Calculated properties

[transition-state theory on optB88-vdW//r2SCAN+rVV10] clean (100)-oriented TiN surface, (2,4-dimethylpentadienyl)(ethylcyclopentadienyl)ruthenium adsorbed on a full inhibitor layer of aniline (bound by aniline → C6H6N* + ½ H2; 4.5 per nm²), less one molecule per cell,, 1.78 nm² cell, gas at 10 Pa (remark: not checked against measurements; its electronic state is in doubt; with estimated vibrations): log10(equilibrium coverage) of the molecularly adsorbed species at 250 °C, as a fraction of sites and with reactions neglected = -6.7
[HSE06 on r2SCAN geometries] a-InGaZnO (In:Ga:Zn = 4:2:3), Zn atom (bonded to 4 O at 1.97 to 2.07 Å), defect-free, quenched sample 5 (remark: such values missed their lab check; a learned potential made the glass): ⁶⁷Zn quadrupolar coupling constant C_Q = -10.6 MHz
[rev-vdW-DF2] SiBr3CH3_ads → SiBr2CH3_ads + Br_ads on silicon-terminated TiSi2(111) with the C54 structure: breaking Si-Br bond distance at the TS = 2.42 angstrom, ν‡ (magnitude of the imaginary frequency, fixed slab) = 97 cm⁻¹, net QTAIM charge on the adsorbate in the transition state = -0.28 e, change in forward activation energy on including zero-point energy = -0.02 eV
[r2SCAN-D4//ωB97X-D3(BJ)] gas-phase dissociative electron attachment e⁻ + Mo(NtBu)Br → MoBr⁻ + NtBu (remark: not checked against measurements): thermochemical onset at 0 K = 3.22 eV